PBEsol + Boltzmann transport with a constant mean free path predicts that Zr2NiAs2 (P63/mmc) (after r2SCAN structural relaxation) (remark: the same calculation in r2SCAN missed its lab check) has an ordinary weak-field Hall coefficient at 295 K (negative if electron-like) (field along a) of -29.5 ×10⁻¹⁰ m³/C, an ordinary weak-field Hall coefficient at 295 K (negative if electron-like) (field along c) of -28.8 ×10⁻¹⁰ m³/C and an ordinary weak-field Hall coefficient at 295 K (negative if electron-like) (averaged over directions) of -29.3 ×10⁻¹⁰ m³/C. LAK + Boltzmann transport with a constant mean free path gives Pd5HgSe (P4/mmm) (after r2SCAN structural relaxation) (remark: the same calculation in r2SCAN missed its lab check; a component's sign depends on the scattering that is assumed) an ordinary weak-field Hall coefficient at 295 K (negative if electron-like) (field along a) of 10.2 ×10⁻¹⁰ m³/C, an ordinary weak-field Hall coefficient at 295 K (negative if electron-like) (field along c) of 0.263 ×10⁻¹⁰ m³/C and an ordinary weak-field Hall coefficient at 295 K (negative if electron-like) (averaged over directions) of 6.87 ×10⁻¹⁰ m³/C. LAK + Boltzmann transport with a constant mean free path predicts that Ru2Al3 (I4/mmm) (after r2SCAN structural relaxation) (remark: the same calculation in r2SCAN missed its lab check; so anisotropic that a polycrystal's value can lie far from the mean) has an ordinary weak-field Hall coefficient at 295 K (negative if electron-like) (field along a) of 2.85 ×10⁻¹⁰ m³/C, an ordinary weak-field Hall coefficient at 295 K (negative if electron-like) (field along c) of 3.82 ×10⁻¹⁰ m³/C and an ordinary weak-field Hall coefficient at 295 K (negative if electron-like) (averaged over directions) of 3.17 ×10⁻¹⁰ m³/C. r²SCAN + Boltzmann transport with a constant relaxation time gives GaNb4S8 (F-43m) (after r2SCAN structural relaxation) (remark: this method missed its lab check on Hall coefficients for a constant mean free path) an ordinary weak-field Hall coefficient at 295 K (negative if electron-like) of -15.3 ×10⁻¹⁰ m³/C. r²SCAN + Boltzmann transport with a constant mean free path gives β-CuSe (crystal structure from r²SCAN, cell edges a, b, c in order of increasing length) (remark: this method missed its lab check; a component's sign depends on the scattering that is assumed; so anisotropic that a polycrystal's value can lie far from the mean) an ordinary weak-field Hall coefficient at 295 K (negative if electron-like) (field along a) of 1.37 ×10⁻¹⁰ m³/C, an ordinary weak-field Hall coefficient at 295 K (negative if electron-like) (field along b) of 7.90 ×10⁻¹⁰ m³/C, an ordinary weak-field Hall coefficient at 295 K (negative if electron-like) (field along c) of 7.67 ×10⁻¹⁰ m³/C and an ordinary weak-field Hall coefficient at 295 K (negative if electron-like) (averaged over directions) of 5.65 ×10⁻¹⁰ m³/C. PBEsol + Boltzmann transport with a constant mean free path gives Chevrel phase LuMo6S8 (after r2SCAN structural relaxation) (remark: the same calculation in r2SCAN missed its lab check; so anisotropic that a polycrystal's value can lie far from the mean) an ordinary weak-field Hall coefficient at 295 K (negative if electron-like) (field along a) of 10.7 ×10⁻¹⁰ m³/C, an ordinary weak-field Hall coefficient at 295 K (negative if electron-like) (field along c) of 33.6 ×10⁻¹⁰ m³/C and an ordinary weak-field Hall coefficient at 295 K (negative if electron-like) (averaged over directions) of 18.3 ×10⁻¹⁰ m³/C. HSE06 + Boltzmann transport with a constant mean free path gives Y2B3C2 (Cmmm) (crystal structure from r2SCAN, cell edges a, c, b in order of increasing length) (remark: the same calculation in r2SCAN missed its lab check; a component's sign depends on the scattering that is assumed) an ordinary weak-field Hall coefficient at 295 K (negative if electron-like) (field along a) of -1.32 ×10⁻¹⁰ m³/C, an ordinary weak-field Hall coefficient at 295 K (negative if electron-like) (field along b) of -1.82 ×10⁻¹⁰ m³/C, an ordinary weak-field Hall coefficient at 295 K (negative if electron-like) (field along c) of 2.68 ×10⁻¹⁰ m³/C and an ordinary weak-field Hall coefficient at 295 K (negative if electron-like) (averaged over directions) of -0.152 ×10⁻¹⁰ m³/C. PBEsol + Boltzmann transport with a constant mean free path gives Zr5Sb3As (P63/mcm) (r2SCAN structure) (remark: the same calculation in r2SCAN missed its lab check; a component's sign depends on the scattering that is assumed) an ordinary weak-field Hall coefficient at 295 K (negative if electron-like) (field along a) of -5.95 ×10⁻¹⁰ m³/C, an ordinary weak-field Hall coefficient at 295 K (negative if electron-like) (field along c) of 2.65 ×10⁻¹⁰ m³/C and an ordinary weak-field Hall coefficient at 295 K (negative if electron-like) (averaged over directions) of -3.08 ×10⁻¹⁰ m³/C. LAK + Boltzmann transport with a constant mean free path predicts that LaMg2Ni (Cmcm) (r2SCAN structure, axes a < c < b) (remark: the same calculation in r2SCAN missed its lab check; a component's sign depends on the scattering that is assumed; so anisotropic that a polycrystal's value can lie far from the mean) has an ordinary weak-field Hall coefficient at 295 K (negative if electron-like) (field along a) of 10.2 ×10⁻¹⁰ m³/C, an ordinary weak-field Hall coefficient at 295 K (negative if electron-like) (field along b) of 2.25 ×10⁻¹⁰ m³/C, an ordinary weak-field Hall coefficient at 295 K (negative if electron-like) (field along c) of -1.21 ×10⁻¹⁰ m³/C and an ordinary weak-field Hall coefficient at 295 K (negative if electron-like) (averaged over directions) of 3.73 ×10⁻¹⁰ m³/C. r²SCAN + Boltzmann transport with a constant mean free path gives HfOs (Pm-3m) (r2SCAN structure) (remark: this method missed its lab check) an ordinary weak-field Hall coefficient at 295 K (negative if electron-like) of 5.66 ×10⁻¹⁰ m³/C. r²SCAN + Boltzmann transport with a constant mean free path gives Na (Im-3m) (r2SCAN structure) (remark: this method missed its lab check) an ordinary weak-field Hall coefficient at 295 K (negative if electron-like) of -2.35 ×10⁻¹⁰ m³/C. r²SCAN with spin–orbit coupling + Boltzmann transport with a constant relaxation time predicts that B31 RhGe (r2SCAN-optimized geometry with lattice parameters b < a < c) (remark: the same calculation in r2SCAN missed its lab check on Hall coefficients for a constant mean free path; a component's sign depends on the scattering that is assumed; so anisotropic that a polycrystal's value can lie far from the mean) has an ordinary weak-field Hall coefficient at 295 K (negative if electron-like) (field along a) of 3.29 ×10⁻¹⁰ m³/C, an ordinary weak-field Hall coefficient at 295 K (negative if electron-like) (field along b) of -1.61 ×10⁻¹⁰ m³/C, an ordinary weak-field Hall coefficient at 295 K (negative if electron-like) (field along c) of 3.38 ×10⁻¹⁰ m³/C and an ordinary weak-field Hall coefficient at 295 K (negative if electron-like) (averaged over directions) of 1.69 ×10⁻¹⁰ m³/C. HSE06 + Boltzmann transport with a constant relaxation time gives LaRhSi3 (I4mm) (after r2SCAN structural relaxation) (remark: the same calculation in r2SCAN missed its lab check on Hall coefficients for a constant mean free path) an ordinary weak-field Hall coefficient at 295 K (negative if electron-like) (field along a) of 1.09 ×10⁻¹⁰ m³/C, an ordinary weak-field Hall coefficient at 295 K (negative if electron-like) (field along c) of 4.06 ×10⁻¹⁰ m³/C and an ordinary weak-field Hall coefficient at 295 K (negative if electron-like) (averaged over directions) of 2.08 ×10⁻¹⁰ m³/C. PBEsol + Boltzmann transport with a constant mean free path predicts that YIrSi (Pnma) (r2SCAN structure, axes b < a < c) (remark: the same calculation in r2SCAN missed its lab check; the mean Hall coefficient's sign depends on the scattering that is assumed) has an ordinary weak-field Hall coefficient at 295 K (negative if electron-like) (field along a) of 2.42 ×10⁻¹⁰ m³/C, an ordinary weak-field Hall coefficient at 295 K (negative if electron-like) (field along b) of 1.20 ×10⁻¹⁰ m³/C, an ordinary weak-field Hall coefficient at 295 K (negative if electron-like) (field along c) of -5.47 ×10⁻¹⁰ m³/C and an ordinary weak-field Hall coefficient at 295 K (negative if electron-like) (averaged over directions) of -0.619 ×10⁻¹⁰ m³/C. PBEsol + Boltzmann transport with a constant relaxation time gives RbTe6 (C2/c) (r2SCAN-optimized geometry with lattice parameters b < a < c) (remark: the same calculation in r2SCAN missed its lab check on Hall coefficients for a constant mean free path; without dispersion, so weakly bound layers or chains may lie too far apart; so anisotropic that a polycrystal's value can lie far from the mean; numerically unsure, as it hardly conducts in one direction) an ordinary weak-field Hall coefficient at 295 K (negative if electron-like) (averaged over directions) of 70.6 ×10⁻¹⁰ m³/C. PBEsol + Boltzmann transport with a constant relaxation time predicts that BaCuSb (P63/mmc) (after r2SCAN structural relaxation) (remark: the same calculation in r2SCAN missed its lab check on Hall coefficients for a constant mean free path; without dispersion, so weakly bound layers or chains may lie too far apart; it has a gap, or nearly one, in some functional, so may be no metal; the mean Hall coefficient's sign depends on the scattering that is assumed; so anisotropic that a polycrystal's value can lie far from the mean) has an ordinary weak-field Hall coefficient at 295 K (negative if electron-like) (field along a) of 48.2 ×10⁻¹⁰ m³/C, an ordinary weak-field Hall coefficient at 295 K (negative if electron-like) (field along c) of 238 ×10⁻¹⁰ m³/C and an ordinary weak-field Hall coefficient at 295 K (negative if electron-like) (averaged over directions) of 111 ×10⁻¹⁰ m³/C. LAK + Boltzmann transport with a constant relaxation time gives AgBi6S9 (C2/m) (r2SCAN-optimized geometry with lattice parameters b < a < c) (remark: the same calculation in r2SCAN missed its lab check on Hall coefficients for a constant mean free path; without dispersion, so weakly bound layers or chains may lie too far apart; a component's sign depends on the scattering that is assumed; so anisotropic that a polycrystal's value can lie far from the mean; numerically unsure, as it hardly conducts in one direction) an ordinary weak-field Hall coefficient at 295 K (negative if electron-like) (averaged over directions) of -30.9 ×10⁻¹⁰ m³/C. PBEsol + Boltzmann transport with a constant relaxation time gives Re3P4 (C2/m) (r2SCAN-optimized geometry with lattice parameters b < c < a) (remark: the same calculation in r2SCAN missed its lab check on Hall coefficients for a constant mean free path; the mean Hall coefficient's sign depends on the scattering that is assumed; so anisotropic that a polycrystal's value can lie far from the mean) an ordinary weak-field Hall coefficient at 295 K (negative if electron-like) (averaged over directions) of -0.322 ×10⁻¹⁰ m³/C. PBEsol + Boltzmann transport with a constant relaxation time predicts that Pt2B (P63/mmc) (after r2SCAN structural relaxation) (remark: the same calculation in r2SCAN missed its lab check on Hall coefficients for a constant mean free path; the lattice has imaginary phonons at 295 K in one or more functionals) has an ordinary weak-field Hall coefficient at 295 K (negative if electron-like) (field along a) of 0.366 ×10⁻¹⁰ m³/C, an ordinary weak-field Hall coefficient at 295 K (negative if electron-like) (field along c) of 0.990 ×10⁻¹⁰ m³/C and an ordinary weak-field Hall coefficient at 295 K (negative if electron-like) (averaged over directions) of 0.574 ×10⁻¹⁰ m³/C. PBEsol + Boltzmann transport with a constant relaxation time gives ZrBe5 (P6/mmm) (after r2SCAN structural relaxation) (remark: the same calculation in r2SCAN missed its lab check on Hall coefficients for a constant mean free path) an ordinary weak-field Hall coefficient at 295 K (negative if electron-like) (field along a) of 7.61 ×10⁻¹⁰ m³/C, an ordinary weak-field Hall coefficient at 295 K (negative if electron-like) (field along c) of 12.6 ×10⁻¹⁰ m³/C and an ordinary weak-field Hall coefficient at 295 K (negative if electron-like) (averaged over directions) of 9.28 ×10⁻¹⁰ m³/C. LAK + Boltzmann transport with a constant mean free path gives HfBi2 (Pnnm) (at the r2SCAN equilibrium geometry, lattice constants ordered c < a < b) (remark: the same calculation in r2SCAN missed its lab check; without dispersion, so weakly bound layers or chains may lie too far apart; the mean Hall coefficient's sign depends on the scattering that is assumed; so anisotropic that a polycrystal's value can lie far from the mean) an ordinary weak-field Hall coefficient at 295 K (negative if electron-like) (field along a) of 32.8 ×10⁻¹⁰ m³/C, an ordinary weak-field Hall coefficient at 295 K (negative if electron-like) (field along b) of 17.5 ×10⁻¹⁰ m³/C, an ordinary weak-field Hall coefficient at 295 K (negative if electron-like) (field along c) of 0.458 ×10⁻¹⁰ m³/C and an ordinary weak-field Hall coefficient at 295 K (negative if electron-like) (averaged over directions) of 16.9 ×10⁻¹⁰ m³/C. HSE06 + Boltzmann transport with a constant mean free path predicts that 1T-TiTe2 (after r2SCAN structural relaxation) (remark: the same calculation in r2SCAN missed its lab check; without dispersion, so weakly bound layers or chains may lie too far apart; the lattice has imaginary phonons at 295 K in one or more functionals; the mean Hall coefficient's sign depends on the scattering that is assumed; so anisotropic that a polycrystal's value can lie far from the mean) has an ordinary weak-field Hall coefficient at 295 K (negative if electron-like) (field along a) of -64.4 ×10⁻¹⁰ m³/C, an ordinary weak-field Hall coefficient at 295 K (negative if electron-like) (field along c) of 4.73 ×10⁻¹⁰ m³/C and an ordinary weak-field Hall coefficient at 295 K (negative if electron-like) (averaged over directions) of -41.3 ×10⁻¹⁰ m³/C. PBEsol + Boltzmann transport with a constant relaxation time gives Pt8In2As (P4/mmm) (after r2SCAN structural relaxation) (remark: the same calculation in r2SCAN missed its lab check on Hall coefficients for a constant mean free path) an ordinary weak-field Hall coefficient at 295 K (negative if electron-like) (field along a) of 5.59 ×10⁻¹⁰ m³/C, an ordinary weak-field Hall coefficient at 295 K (negative if electron-like) (field along c) of 10.1 ×10⁻¹⁰ m³/C and an ordinary weak-field Hall coefficient at 295 K (negative if electron-like) (averaged over directions) of 7.10 ×10⁻¹⁰ m³/C. r²SCAN + Boltzmann transport with a constant relaxation time gives NiBe (Pm-3m) (after r2SCAN structural relaxation) (remark: this method missed its lab check on Hall coefficients for a constant mean free path; the lattice has imaginary phonons at 295 K in one or more functionals; the mean Hall coefficient's sign depends on the scattering that is assumed) an ordinary weak-field Hall coefficient at 295 K (negative if electron-like) of 0.689 ×10⁻¹⁰ m³/C. LAK + Boltzmann transport with a constant mean free path predicts that HfRhSn (P-62c) (after r2SCAN structural relaxation) (remark: the same calculation in r2SCAN missed its lab check; so anisotropic that a polycrystal's value can lie far from the mean) has an ordinary weak-field Hall coefficient at 295 K (negative if electron-like) (field along a) of -3.63 ×10⁻¹⁰ m³/C, an ordinary weak-field Hall coefficient at 295 K (negative if electron-like) (field along c) of -32.5 ×10⁻¹⁰ m³/C and an ordinary weak-field Hall coefficient at 295 K (negative if electron-like) (averaged over directions) of -13.2 ×10⁻¹⁰ m³/C. r²SCAN with spin–orbit coupling + Boltzmann transport with a constant relaxation time gives ReCoB (Pnma) (r2SCAN-optimized geometry with lattice parameters b < a < c) (remark: the same calculation in r2SCAN missed its lab check on Hall coefficients for a constant mean free path; a component's sign depends on the scattering that is assumed; so anisotropic that a polycrystal's value can lie far from the mean) an ordinary weak-field Hall coefficient at 295 K (negative if electron-like) (field along a) of 0.194 ×10⁻¹⁰ m³/C, an ordinary weak-field Hall coefficient at 295 K (negative if electron-like) (field along b) of -4.77 ×10⁻¹⁰ m³/C, an ordinary weak-field Hall coefficient at 295 K (negative if electron-like) (field along c) of 2.61 ×10⁻¹⁰ m³/C and an ordinary weak-field Hall coefficient at 295 K (negative if electron-like) (averaged over directions) of -0.655 ×10⁻¹⁰ m³/C. r²SCAN + Boltzmann transport with a constant relaxation time predicts that RhGa3 (P42/mnm) (r2SCAN structure) (remark: this method missed its lab check on Hall coefficients for a constant mean free path; a component's sign depends on the scattering that is assumed) has an ordinary weak-field Hall coefficient at 295 K (negative if electron-like) (field along a) of -0.831 ×10⁻¹⁰ m³/C, an ordinary weak-field Hall coefficient at 295 K (negative if electron-like) (field along c) of -38.9 ×10⁻¹⁰ m³/C and an ordinary weak-field Hall coefficient at 295 K (negative if electron-like) (averaged over directions) of -13.5 ×10⁻¹⁰ m³/C. LAK + Boltzmann transport with a constant mean free path gives Au2Al (Pnma) (r2SCAN structure, axes b < a < c) (remark: the same calculation in r2SCAN missed its lab check) an ordinary weak-field Hall coefficient at 295 K (negative if electron-like) (field along a) of 2.66 ×10⁻¹⁰ m³/C, an ordinary weak-field Hall coefficient at 295 K (negative if electron-like) (field along b) of 0.821 ×10⁻¹⁰ m³/C, an ordinary weak-field Hall coefficient at 295 K (negative if electron-like) (field along c) of 4.85 ×10⁻¹⁰ m³/C and an ordinary weak-field Hall coefficient at 295 K (negative if electron-like) (averaged over directions) of 2.78 ×10⁻¹⁰ m³/C. r²SCAN with spin–orbit coupling + Boltzmann transport with a constant relaxation time gives cuprostibite (Cu2Sb) (after r2SCAN structural relaxation) (remark: the same calculation in r2SCAN missed its lab check on Hall coefficients for a constant mean free path) an ordinary weak-field Hall coefficient at 295 K (negative if electron-like) (field along a) of 1.35 ×10⁻¹⁰ m³/C, an ordinary weak-field Hall coefficient at 295 K (negative if electron-like) (field along c) of 1.46 ×10⁻¹⁰ m³/C and an ordinary weak-field Hall coefficient at 295 K (negative if electron-like) (averaged over directions) of 1.39 ×10⁻¹⁰ m³/C. r²SCAN with spin–orbit coupling + Boltzmann transport with a constant mean free path predicts that BaZnGe (P63/mmc) (r2SCAN structure) (remark: the same calculation in r2SCAN missed its lab check; the mean Hall coefficient's sign depends on the scattering that is assumed; so anisotropic that a polycrystal's value can lie far from the mean) has an ordinary weak-field Hall coefficient at 295 K (negative if electron-like) (field along a) of -30.8 ×10⁻¹⁰ m³/C, an ordinary weak-field Hall coefficient at 295 K (negative if electron-like) (field along c) of 11.7 ×10⁻¹⁰ m³/C and an ordinary weak-field Hall coefficient at 295 K (negative if electron-like) (averaged over directions) of -16.7 ×10⁻¹⁰ m³/C. r²SCAN + Boltzmann transport with a constant relaxation time predicts that CsCl-type MgRh (after r2SCAN structural relaxation) (remark: this method missed its lab check on Hall coefficients for a constant mean free path) has an ordinary weak-field Hall coefficient at 295 K (negative if electron-like) of 0.493 ×10⁻¹⁰ m³/C. HSE06 + Boltzmann transport with a constant relaxation time gives monoclinic NbTe2 (C2/m) (r2SCAN-optimized geometry with lattice parameters b < c < a) (remark: the same calculation in r2SCAN missed its lab check on Hall coefficients for a constant mean free path; without dispersion, so weakly bound layers or chains may lie too far apart; so anisotropic that a polycrystal's value can lie far from the mean) an ordinary weak-field Hall coefficient at 295 K (negative if electron-like) (averaged over directions) of 3.75 ×10⁻¹⁰ m³/C.